Simulation summary

With PET-OMat-S (machine-learned potential), we obtain for La2Ni4AlSi3 (P-4m2) a c44 of 69.72 GPa, a Poisson's ratio (Hill) of 0.317, an aggregate compressional wave velocity V_P of 5.389 km s⁻¹, a S-wave velocity of the polycrystalline material of 2.789 km s⁻¹ and a Debye temperature from elastic constants of 365.3 K.

With rVV10, we obtain for C10H18 (P2_1/c) (at 2 GPa) a harmonic average of the effective mass of holes over crystal directions of 1.830 m₀.

Calculations on SrPdPO6 (P312) with SevenNet-0 (machine-learned potential) yield a cell volume per atom of 12.9 A^3/atom.

With r2SCAN, we obtain for manganese phosphide (Pnma) (remark: doubtful) a formation energy of -0.55 eV per atom. Experiment gives it a formation enthalpy of -23 kcal/mol (298 K).

With r2SCAN, we obtain for Sn6In6P2N (C2/m) a N(E) within ~0.4 eV of E_F of 0.382 states/eV per atom.

With GW (G₀W₀@PBEsol), we obtain for Mg2ZrTiO6 (R3) (-1.2% biaxial strain in the (11-20) plane) a calculated bandgap of 5.75 eV.

Calculations on C7H5NO5 (P-1) (+0.75% biaxial strain in the (001) plane) with r2SCAN+D3(BJ)-ATM yield an average electron effective mass of 3.57 m₀.

With rev-vdW-DF2, we obtain for Zr2TiCu3 (P4/mmm) a magnetic moment per atom of 0.06 Bohr magnetons per atom.

Calculations on LuTi3C3 (Cc) with SevenNet-l3i5 (machine-learned potential) yield a formation energy of -0.65 eV per atom.

Calculations on Mg2PSb3 (Cmc21) with PBEsol yield a cell volume per atom of 30.6 A^3/atom.

With PBEsol, we obtain for Au5Zn4Pb (P4/mmm) a lowest zone-center optical phonon frequency (negative if imaginary) of 25.71 cm-1.

Calculations on C10H10O4S2 (P-1) with rVV10 (remark: doubtful) yield an average electron effective mass of 2.35 m₀.

With r2SCAN, we obtain for W6Si3C2N (P2) a minimum first-shell coordination distance d_min of C of 2.171 angstrom and a largest C–ligand distance in the first coordination shell of 2.191 angstrom.

With r2SCAN, we obtain for Ta3NbRu3Co (Amm2) a calculated bandgap of 0.00 eV.

With PBEsol, we obtain for Cu6Se (R-3m) (on the lattice of Pd6Se) a calculated bandgap of 0.00 eV.

With r2SCAN, we obtain for Ni3In2Bi (P6/mmm) (+1.5% biaxial strain in the (0001) plane) a N(E) within ~0.2 eV of E_F of 0.694 states/eV per atom, a strain energy E_s of 5.032 meV/atom and a mean in-plane normal stress in the tension-positive convention of 3.054 GPa.

Calculations on WMo2Se6 (P-6m2) (-1.5% biaxial strain in the (0001) plane) with r2SCAN+D3(BJ) yield a harmonic average of the effective mass of holes over crystal directions of 1.227 m₀, a strain energy E_s of 7.121 meV/atom and a mean in-plane normal stress in the tension-positive convention of -3.569 GPa.

Calculations on Cu10AlPt (P-62m) with SCAN+rVV10 yield a calculated bandgap of 0.00 eV.

Calculations on LiHfRhSn (F-43m) with PBEsol yield a lowest zone-center optical phonon frequency (negative if imaginary) of 156.0 cm-1, a ⟨ε_∞⟩ of 17.12, a static refractive index n(0) averaged over directions of 4.137 and a Δn (n_e − n_o) of 0.000.

Calculations on La2ScInO6 (P2_1/c) (at 3 GPa) with evGW0@r2SCAN yield a calculated direct gap E_g,dir of 5.935 eV.

Calculations on FePdS2 (P-6m2) (on the lattice of VPdS2) with r2SCAN yield a N(E) within ~0.2 eV of E_F of 0.582 states/eV per atom, a mean magnitude of the group velocity on the Fermi surface of 3.769 10⁵ m/s, a degree of spin polarisation around E_F of 24.93 %, a Voigt–Reuss–Hill shear modulus of 43.58 GPa, an E_VRH of 112.8 GPa and a c11 of 124.6 GPa.

Calculations on YWN3 (P2_1/m) with SCAN+rVV10 yield a formation energy of -1.22 eV per atom.

With r2SCAN, we obtain for Al4N2PSb (Amm2) a cell volume per atom of 16.0 A^3/atom.

Calculations on Ir2CuAl4 (R-3m) (+1.5% biaxial strain in the (0001) plane, other dimensions held) with r2SCAN yield a calculated bandgap of 0.00 eV.